Calculated properties

DFT (LDA) run on B2 LaMg [Pm-3m] finished: formation energy per atom = -0.1 eV/atom; vs observed: formation enthalpy -24.3 kJ/mol, or -0.126 eV/atom (β-brass type, 292 K)
r²SCAN+rVV10 run on trigonal Mn₄Nb₂O₉ [P-3c1] finished: theoretical bandgap energy = 1.9 eV